## Nb5Mn4Ru (P4/mmm, no. 123)
PBEsol results
remark: without LO-TO splitting
highest zone-center phonon frequency: 279 cm⁻¹

## WMo3S2Se6 (Pm, no. 6), neutral Se_S (next to 2 Mo and 1 W), 24-atom cell
HSE06 results
calculated widest gap near the Fermi level: 1.399 eV
calculated gap between filled and empty levels: 1.399 eV

## Mg3TiTa3N8 (R-3m)
LDA results
density of states within about 0.4 eV of the Fermi level: 0.168 states/eV per atom

## Ta3W (R-3m, no. 166), neutral H_i, 32-atom cell, W-rich
PBEsol results
formation energy: -0.3 eV

## ScHfZr2 (0 0 1) (Pnma, no. 62), 12.8 Å film
HSE06 results
work function: 3.2 eV

## GaAl2As2Sb (Imm2, no. 44), neutral V_As, 30-atom cell
r2SCAN+D3(BJ)-ATM results
remark: doubtful
calculated widest gap near the Fermi level: 0.217 eV

## zinc silicate phase II, vanadium substituting for silicon, 1 in 4
r2SCAN+rVV10 results
net spin moment of the cell: 1 μB
largest spin moment on one atom: 0.798 μB

## K2SiAsP (Ima2)
r²SCAN results
mean distance from As to its 2 nearest neighbours: 2.377 Å

## W3Ni2N (P4132), neutral N-on-Ni antisite, 24-atom cell, from the pure elements
PBEsol results
formation energy: 3.4 eV

## B1 magnesium selenide, Si_Se, 1 in 27
r²SCAN results
remark: doubtful
largest spin moment on one atom: 0.804 μB

## chrome carbide (Cmcm, no. 63), N_C (6-fold site), 1 in 12
optB88-vdW results
density of states within about 0.4 eV of the Fermi level: 0.784 states/eV per atom

## SmScSi (I4/mmm)
HSE06 results
density of states within about 0.2 eV of the Fermi level: 0.260 states/eV per atom
spin polarisation near the Fermi level: 56.34 %
largest spin moment on one atom: 5.832 μB